At the BLYP+D3 level, MgCd$_{3}$S$_{2}$Te$_{2}$ (space group Pmm2) (+1.6% biaxial strain in (100), no Poisson relaxation) shows a calculated band gap of 0.9 eV.